* (111) surface of MgO, hydroxylated with 13.1 bridging OH per nm², band of the Si-O stretch of O bonded to three Mg and Si (mixed with the symmetric Mg-O stretch of O bonded to three Mg and Si; one mode per cell) at the reacting site after the step O-H* + SiMe3(NMe2) → O-SiMe3* + HNMe2, 0.9 nm² surface cell: rev-vdW-DF2 (remark: the product may have lower forms) d_avg of the bonds involved in the stretching mode 1.635 Å
* a-InGaZnO4 cooled at a rate of 3 × 10¹² K/s, O atom (neighbours Zn at 1.94 Å (which has 4 O), Zn at 2.03 Å (4 O), Zn at 2.11 Å (4 O), In at 2.13 Å (6 O); 3.46 Å from the defect) at an O vacancy (charge +2; the missing O was bonded to 2 In and 2 Zn; nearest metals Zn at 2.1 Å, In at 2.2 Å, In at 2.3 Å, Zn at 2.5 Å and Ga at 2.7 Å): r²SCAN (remark: such values missed their lab check; a learned potential made the glass; includes a lasting rearrangement of the glass) ¹⁷O quadrupole coupling constant (C_Q) -3.15 MHz, η (EFG) 0.44
* CHNH(ads) → CH(ads) + NH(ads) on η2-phase CuAl(001), Al/Cu-terminated, Miller indices referred to axes b < c < a: harmonic transition-state theory on rev-vdW-DF2 (remark: this method missed its lab check on barriers) decadic logarithm of the forward rate coefficient in s⁻¹ at 200 °C -2.6, decadic logarithm of the forward rate coefficient in s⁻¹ at 300 °C 0.2, decadic logarithm of the forward rate coefficient in s⁻¹ at 400 °C 2.1, log10 of the reverse reaction rate per site in s⁻¹ at unit coverages and 300 °C 0.2
* interstitial H in a non-crystalline In-Ga-Zn mixed oxide (In:Ga:Zn = 10:1:1 by moles of metal), structure 2, 177 atoms per cell: r2SCAN + transition-state theory (remark: a learned potential made the glass; not checked against measurements) proton diffusivity relative to that of the deuteron at 100 °C 1.6, proton diffusivity relative to that of the deuteron at 200 °C 1.6, proton diffusivity relative to that of the deuteron at 300 °C 1.5, proton diffusivity relative to that of the deuteron at 400 °C 1.5
* surface reaction Al(CH3CH(CH2)CH3)Cl(ads) → Al(CH3CH(CH2)CH3)(ads) + Cl(ads) on RuAl(110) with Al/Ru termination: r2SCAN+rVV10//rev-vdW-DF2 (remark: the same calculation in rev-vdW-DF2 missed its lab check; the slab's lower magnetic state isn't used) forward activation barrier from the adsorbed reactant 0.25 eV
* ordered Hf0.5Zr0.5O2 (Pc), scandium substitutional on hafnium complexed with a carbon substitutional on oxygen, polar orthorhombic phase, Hf and Zr in alternate (001) planes, charge +2, spin 1/2, on the O site with 1 Hf and 2 Zr at a mean 2.11 Å, about C1 symmetry, nucleus: Zr with 7 O at 2.09 to 2.26 Å, 3.21 Å from the atom with the most spin: DD-PBE0 on HSE06 geometries (remark: the isotropic part is numerically unsure by about 3 MHz; the isotropic part lacks core polarization) ⁹¹Zr isotropic hyperfine coupling constant -16.6 MHz
* the reaction Me-amd* → CH3CNCH3* + CH3N* on Sc/Si-terminated ScSi(010) (axes c < a < b), Me-amd: N,N'-dimethylacetamidinate: r2SCAN+rVV10//rev-vdW-DF2 (remark: the same calculation in rev-vdW-DF2 missed its lab check; the surface itself rearranges; the barrier may be too low, as DFT didn't follow the whole path) forward activation barrier from the adsorbed reactant 1.80 eV
* amorphous oxide with a metal composition of In:Ga:Zn = 2:1:1, In atom (with a share of the trapped electrons; neighbours O at 2.13, 2.18, 2.23 and 2.28 Å; H at 2.10 Å; nearest metal In at 3.02 Å; 1.98 Å from the defect) at an O vacancy holding one H (charge -1; as H on metal; the missing O was bonded to 2 In and 1 Ga; nearest metals In at 2.0 Å, In at 2.1 Å, Ga at 2.1 Å, Zn at 2.7 Å and Zn at 3.2 Å): r²SCAN (remark: a learned potential made the glass; it may ionize in a larger cell; metals trap two of the electrons, and in HSE06 such forms are almost never as stable as charge +1) additional s electron count in the atom's sphere compared with its defect-free value 0.06